DFT results

- HgBiAs in Cmcm: r2SCAN+rVV10 volume 26.4 Å3/atom
- cesium gold thorium selenide Cs2Au2ThSe4 in C2/m, #12: r2SCAN+rVV10 energy separation ΔE to the next valence band 0.40 eV
- intermetallic YAl11 in I41/amd, #141: DFT (r2SCAN) bulk modulus 83 GPa
- cadmium palladium neptunium oxide Cd2PdNpO6 in C2/m, #12: DFT (r2SCAN) Np-projected spin moment magnitude from a calculation with spin-orbit coupling 0.87 μB, net spin moment μS from a spin-orbit calculation 0.94 μB per formula unit